Computed values

- Ta2Pt3S8 (tantalum platinum sulfide) (Pbam), at 300 kelvin: DFT (r2SCAN) a-axis κ_ph within one 100 nm crystallite 1.6 W m-1 K-1, intragrain lattice thermal conductivity along b for a grain size of 100 nm 1.3 W m-1 K-1, intragrain lattice thermal conductivity along c for a grain size of 100 nm 21 W m-1 K-1
- AgPdRhO4 (silver palladium rhodium oxide) (Imma), at 300 kelvin: DFT (r2SCAN) a-axis κ_ph within one 100 nm crystallite 5.1 W m-1 K-1, intragrain lattice thermal conductivity along b for a grain size of 100 nm 4.6 W m-1 K-1, intragrain lattice thermal conductivity along c for a grain size of 100 nm 4.9 W m-1 K-1